Crystal	System	Method	Remark	Result
adsorbate-free β-Ga2O3(010)	F atom (bonded to Mo; F-Mo 1.81 Å; one of 2 alike) of intact adsorbed MoF6, surface coverage 0.73 nm⁻²	r2SCAN ΔSCF on r2SCAN+rVV10 geometries	not checked against measurements; the surface is metastable, as it has a lower form; partly dissociated, with a bond stretched by over 18%; at best metastable, as a reacted form is lower; a bond of the surface opens; less sure, as electrons probably drifted into a level that the hole pulls down	F 1s core-electron binding energy shift (ΔCEBE) relative to F bound to Mo in an isolated MoF6 molecule -2.20 eV; final-state contribution to the F 1s core-level shift relative to F bonded to Mo in gas-phase MoF6 -1.48 eV
gaseous Cr(C2Me2)(CO)4	name: (2-butyne)tetracarbonylchromium	binary-encounter-Bethe (BEB) theory on Hartree-Fock orbitals with an ωB97M-V threshold	not checked against measurements	total electron impact ionisation cross-section at 8 eV 0.0688 Å²; total electron impact ionisation cross-section at 10 eV 0.371 Å²; total electron impact ionisation cross-section at 12 eV 1.10 Å²; total electron impact ionisation cross-section at 15 eV 2.38 Å²; total electron impact ionisation cross-section at 20 eV 5.85 Å²; total electron impact ionisation cross-section at 30 eV 12.9 Å²
substitutional Li on the Zr site in amorphous Ru50Zr50	averaged over sites	RPBE on r2SCAN geometries	not checked against measurements; a learned potential made the glass; only 1 site gave a value; sites were chosen for an easy hop of the host's atom	impurity–vacancy binding energy with a neighboring V_Zr (positive values mean attraction) -0.02 eV
one F atom on a free-standing trigonal-prismatic (1H) MoS2 monolayer with one missing S in each face at the closest possible spacing	-	r2SCAN+rVV10	r2SCAN+rVV10 missed the one such barrier measured; bonds of the sheet break open	transition-state energy for permeation relative to the free atom -2.56 eV; energy relative to ½ F2 at the transition state for passing through -1.72 eV; penetration TS energy referenced to an adatom on the defect-free sheet -1.18 eV
cadmoselite (CdSe)	interstitial F	DFT-HSE06	a lower state may be missing; spin-orbit coupling matters here, and is left out; this method missed its lab check	transition level ε(+1/-1) measured from the VBM 0.38 eV
single Ni adatom at a square-microfacet (A-type) step on the Ag(111) surface	-	RPBE	the same calculation in r2SCAN+rVV10 missed its lab check on barriers; functionals disagree on its spin	hop barrier on the terrace at the top of the step 0.062 eV; hop barrier for an adatom attached at the step's foot, moving along the step 0.440 eV; E_a for step descent by hopping (initial state at the upper step edge) 0.479 eV; ESB for a descending hop (descent transition state relative to terrace transition state) 0.394 eV; step-descent barrier by exchange, from the upper step edge 0.139 eV; saddle-point energy for step descent by exchange relative to the terrace-diffusion saddle point 0.055 eV
SrO-terminated tetragonal SrTiO3(001), hydroxylated and reconstructed, with bridging OH (two Sr each) and lattice OH, plus 1.7 adsorbed HCl per nm²	removal of one surface atom as H2O(g), surface area of 1.21 nm² per cell	r2SCAN+rVV10	not checked against measurements; a rebuilt layer, which a real surface needn't reach; an upper bound	minimum removal energy over the sites sampled, any ligands coming from the surface 1.02 eV
antipolar orthorhombic (Pbca) Hf0.5Zr0.5O2 with Mg on 6.25% of the cation sites and Nb on 12.5% of the cation sites	stress-free, one quasi-random Hf13Zr13Nb4Mg2O64 cell	r2SCAN+rVV10	not checked against measurements	energy difference from the polar Pca2_1 phase, E − E(Pca2_1) -11.3 meV per formula unit
reaction Ti(CH3)2Cp2* → Ti(CH3)Cp2* + CH3* on Si-terminated C54-TiSi2(111) precovered with 3.9 N(CH3)2 per nm²	in-plane cell area 1.82 nm²	RPBE//rev-vdW-DF2	the search may have missed a lower arrangement of the layer	transition-state energy relative to the gas-phase reactant 1.77 eV; transition-state energy relative to that on the clean surface, both referenced to the gas phase 1.27 eV
the reaction AlH3(N(CH3)3)* → AlH2(N(CH3)3)* + H* on Al/Ni-terminated NiAl(110) precovered with 1.2 iPr-dad per nm²	1.64 nm² cell, iPr-dad: 1,4-diisopropyl-1,4-diazabutadiene	r2SCAN+rVV10//rev-vdW-DF2	the same calculation in rev-vdW-DF2 missed its lab check on clean surfaces' barriers	activation barrier relative to the adsorbed reactant 0.06 eV; transition-state energy relative to the gas-phase reactant -2.19 eV
ferroelectric orthorhombic HfO2	H-N pair (H_i–N_O), charge -1, spin 1/2, on the O site with 3 Hf at a mean 2.10 Å, about C1 symmetry, nucleus: Hf with 7 O at 2.06 to 2.26 Å, with the most spin	PBEsol on HSE06 geometries	this charge is never the stable one; the electron may be partly the host's own	spin-up minus spin-down electron count in the atom's Voronoi cell 0.218 electrons
amorphous In-Zn mixed oxide with a molar In-to-Zn ratio of 2:1	O atom (bonded to 3 In and 1 Zn; 2.97 Å from the defect) at an O vacancy (charge 0; the missing O was bonded to 3 In and 1 Zn; nearest metals In at 2.0 Å, In at 2.1 Å, In at 2.5 Å, Zn at 2.8 Å and In at 3.0 Å)	DFT-r2SCAN	such values missed their lab check; a learned potential made the glass; it may ionize in a larger cell; the sign means little, as η is near 1	oxygen-17 quadrupolar coupling C_Q 2.77 MHz; asymmetry η_Q of the quadrupole coupling tensor 0.90